DFT results

Q: What does r2SCAN+rVV10 with PBEsol's Born charges and ε∞ give for perovskite-phase BaZrO3 ((001)-oriented film under 0% biaxial strain, space group I4/mcm, pseudocubic axes with a ≤ b, single domain, 0 K, constant strain) (remark: not checked against measurements; its symmetry isn't settled)?
A: The large-signal out-of-plane permittivity over ±1 MV/cm is 48.2, the out-of-plane induced polarization at 1 MV/cm is 4.18 μC/cm2 and the out-of-plane energy storage density at 1 MV/cm is 2.07 J/cm³.

Q: What does DD-PBE0 on HSE06 geometries give for a hydrogen–aluminum defect pair (H_i–Al_Si) in 4H-carborundum (4H polytype, charge -1, spin 1/2, on the quasi-cubic site of Si, about Cs symmetry, nucleus: Si with 4 C at 1.89 to 1.91 Å and 1 H at 2.02 Å, 2.02 Å from the atom with the most spin) (remark: this charge is never the stable one; the isotropic part lacks core polarization)?
A: The A_iso(²⁹Si) is -31.1 MHz and the ²⁹Si dipolar hyperfine coupling T (A∥ = a_iso + 2T) is 0.34 MHz.